First-principles data

At the DFT (LDA) level, Te4O4SeS3 (Cm) shows an electron effective mass of 0.27 m_e.
According to DFT (r2SCAN), monoclinic YScN2 (P2/m, monoclinic) (remark: doubtful) has an electron effective mass of 0.23 m_e.
At the DFT (r2SCAN) level, tetragonal BiCa4Te2Cl (I4/mmm, tetragonal) (remark: doubtful) shows an electron effective mass of 0.39 m_e.
According to DFT (LDA), SnGeSeTe (R3m) (remark: doubtful: the gap is so narrow that the bands may be inverted) has an electron effective mass of 0.09 m_e.
According to r²SCAN+D3(BJ), MgCu2SiS2Se2 (C2) has an electron effective mass of 0.22 m_e.
At the DFT (r2SCAN) level, CuScCl4 (I-4) shows an electron effective mass of 2.35 m_e.
At the PBEsol+D3(BJ) level, orthorhombic HgZnS2 (Pmn21, orthorhombic) shows an electron effective mass of 0.16 m_e.
According to GLLB-SC, tetragonal B2NP (P-4m2, tetragonal) has an electron effective mass of 0.33 m_e.
At the DFT (r2SCAN) level, Cs2SrMnI5Br (I4mm) (remark: doubtful) shows an electron effective mass of 1.54 m_e.
According to DFT-PBEsol, orthorhombic LiAgTe (Pnma, orthorhombic) has an electron effective mass of 0.30 m_e.
According to WC, rhombohedral AlInSc2N4 (R3m, rhombohedral) has an electron effective mass of 0.43 m_e.
At the DFT-PBEsol level, hexagonal Na2Rb4AsP (P-6m2, hexagonal) (remark: doubtful: the gap is so narrow that the bands may be inverted) shows an electron effective mass of 0.10 m_e.
At the revTPSS level, Ge2Y2S5 (P-3m1) shows an electron effective mass of 0.31 m_e.
According to DFT-PBEsol, monoclinic CdBa2C3N6 (C2/m, monoclinic) has an electron effective mass of 0.71 m_e.
According to LAK, rhombohedral Al4InN5 (R-3m, rhombohedral) has an electron effective mass of 0.56 m_e.
At the DFT-PBEsol level, KAg2Cl3 (Immm) shows an electron effective mass of 0.35 m_e.